{"compound": "gaseous ZrCl4(SMe2)", "system": "name: tetrachloro(dimethyl sulfide)zirconium", "method": "ωB97X-D3(BJ)", "center-to-ligand Zr-Cl separation [Å]": 2.338, "internuclear separation R(Zr–S) [Å]": 2.751, "smallest angle subtended at zirconium by two bonded chlorine atoms [degrees]": 99, "maximum Cl-Zr-Cl angle [degrees]": 121, "θ_min(Cl–Zr–S) [degrees]": 79, "largest ∠Cl–Zr–S [degrees]": 176}
{"compound": "gaseous ZrCl3(OPh)", "system": "name: trichloro(phenoxo)zirconium", "method": "ωB97X-D3(BJ)", "center-to-ligand Zr-Cl separation [Å]": 2.333, "internuclear separation R(Zr–O) [Å]": 1.882, "Cl-Zr-Cl bond angle [degrees]": 110, "θ_min(Cl–Zr–O) [degrees]": 108, "largest ∠Cl–Zr–O [degrees]": 109}
{"compound": "gaseous ZrCl2(OH)2", "system": "name: dichlorodihydroxozirconium", "method": "ωB97X-D3(BJ)", "center-to-ligand Zr-Cl separation [Å]": 2.355, "center-to-ligand Zr-O separation [Å]": 1.898, "Cl-Zr-Cl bond angle [degrees]": 110, "θ(Cl–Zr–O) [degrees]": 109, "O-Zr-O bond angle [degrees]": 111}
{"compound": "bimolecular gas-phase insertion step SiCl2 + ZrCl4 → Zr(SiCl3)Cl3", "method": "ωB97X-D3(BJ)", "remark": "the bond is only partly broken in the product", "r(Zr···Cl) in the product (cleaved bond) [Å]": 2.67, "BO_Mayer(Zr–Cl) of the broken bond in the product": 0.44, "d(Zr–Si) of the new bond in the product [Å]": 2.64, "Mayer bond order of the new Zr-Si bond in the product": 0.79, "d(Si–Cl) of the new bond in the product [Å]": 2.18, "Mayer bond order of the new Si-Cl bond in the product": 0.85}
{"compound": "bimolecular gas-phase insertion step SiF2 + ZrCl4 → Zr(SiClF2)Cl3", "method": "ωB97X-D3(BJ)", "remark": "the bond is only partly broken in the product", "r(Zr···Cl) in the product (cleaved bond) [Å]": 2.69, "BO_Mayer(Zr–Cl) of the broken bond in the product": 0.43, "d(Zr–Si) of the new bond in the product [Å]": 2.65, "Mayer bond order of the new Zr-Si bond in the product": 0.85, "d(Si–Cl) of the new bond in the product [Å]": 2.18, "Mayer bond order of the new Si-Cl bond in the product": 0.86}
{"compound": "gaseous ZrCl3", "system": "name: zirconium trichloride", "method": "ωB97X-D3(BJ)", "center-to-ligand Zr-Cl separation [Å]": 2.330, "Cl-Zr-Cl bond angle [degrees]": 120}
{"compound": "gaseous ZrCl(OMe)3", "method": "PBE0-D3(BJ)", "interatomic distance between the central zirconium atom and the chlorine atom of the ligand [Å]": 2.393, "interatomic distance between the central zirconium atom and the oxygen atom of the ligand [Å]": 1.906, "IAO partial charge of the central Zr atom [e]": 1.54, "QTAIM charge on the central Zr [e]": 2.58}
{"compound": "gaseous ZrCl3(OiPr)", "system": "name: trichloro(isopropoxo)zirconium", "method": "ωB97X-D3(BJ)", "center-to-ligand Zr-Cl separation [Å]": 2.342, "internuclear separation R(Zr–O) [Å]": 1.862, "smallest angle subtended at zirconium by two bonded chlorine atoms [degrees]": 110, "maximum Cl-Zr-Cl angle [degrees]": 111, "θ_min(Cl–Zr–O) [degrees]": 108, "largest ∠Cl–Zr–O [degrees]": 109}
{"compound": "the reactant complex of the gas-phase abstraction ZrCl4 + SiCl3 → ZrCl3 + SiCl4", "system": "doublet", "method": "ωB97X-D3(BJ)", "Zr–Cl distance (bond broken in the reaction) [Å]": 2.33, "Mayer bond order (MBO) of the Zr–Cl bond cleaved during the reaction": 1.09, "Si-Cl internuclear distance for the bond formed in going from reactants to products [Å]": 3.32, "silicon-chlorine bond order from Mayer analysis for the bond that the reaction forms": 0.04}